Simulation summary

Q: What does r²SCAN+rVV10 give for Bi2Sn2Te5 (space group P-3m1)?
A: The average Bader charge of Bi is 0.71 e, the average Bader charge of Sn is 0.61 e and the average Bader charge of Te is -0.53 e.

Q: What does DFT-r2SCAN give for Cs2Cu3SnF12 (space group P2_1/c)?
A: The ΔE to next VB (same spin) is 0.04 eV.

Task: estimate the DFT-HSE06 result for CaAgP (space group F-43m).
Answer: calculated VBM–CBM gap 1.4 eV

Task: estimate the DFT-r2SCAN result for Ni3PtCu3 (space group P6_3/m).
Answer: μ_0M_s 0.30 T and spin polarization at EF -59 %